When Y<sub>2</sub>AuMg (Fm-3m, #225) (ε<sub>biax</sub> = +2% in the (111) plane) is calculated with LDA, the DOS near E<sub>F</sub> (about ±0.2 eV) is 0.891 states/eV per atom and the average band velocity magnitude at E<sub>F</sub> is 3.248 10⁵ m/s.